| Formula | Symmetry | Method | Energy of mixing from CdTe and HgTe in the F-43m structure [meV/atom] |
|---|---|---|---|
| ordered Cd0.25Hg0.75Te | #215 | Stillinger-Weber (force field) | 0.013 |